| crystal | symmetry | case | theory | result |
|---|---|---|---|---|
| Ti6N2O | P-31m | - | DFT-HSE06 | electronic density of states near the Fermi level (within about 0.2 eV) 0.417 states/eV per atom |
| SrZrSO6 | P312 | +2.4% shear strain between [11-20] and [0001] | DFT-HSE06 | theoretical band gap Eg 3.95 eV |